Simulation summary

MgSb2Te4 [R-3m] was studied in r2SCAN's bands fitted to HSE06's (with spin-orbit coupling), where its band-gap energy of the bands employed, from HSE06 with spin-orbit coupling (SOC) equals 0.30 eV.

C14 Laves phase TmRu<sub>2</sub> was studied in r²SCAN, where its G equals 45 GPa and its elastic modulus equals 125 GPa.